Computed values

Within DFT-PBEsol, the V3C2 (0001) surface (R-3c) (4.6 Å film) is found to have a calculated band gap of 0.00 eV.
Ag-site Sb (Sb_Ag) in Zr2AgSe4 (I41/amd) (1 in 4) was studied in DFT (r2SCAN), where its lattice parameter a equals 7.997 angstrom, its lattice parameter c equals 11.25 angstrom, its average distance from the dopant site to its 4 nearest neighbors equals 2.729 angstrom and its change in average atomic volume equals 1.999 %.